Computed values

We ran r²SCAN+rVV10 on single Pb atom on freestanding monolayer 1H-MoS2 with an O_S substitutional defect in the upper face (transition state for permeation through the layer) and found that its distance of closest approach between Pb and Mo atoms is 2.46 Å and its sheet distortion energy (E_dist) is 8.19 eV. When the gas-phase abstraction MoH2(EtCp)2 + OH → MoH(EtCp)2 + H2O is calculated with ωB97X-D3(BJ), the Hirshfeld partial charge on the Mo atom of the first product is 0.36 e, the d(O–H) of the new bond in the second product is 0.96 Å, the MBO(O–H) for the new bond in the second product is 1.00 and the Hirshfeld charge on O in the second product is -0.33 e.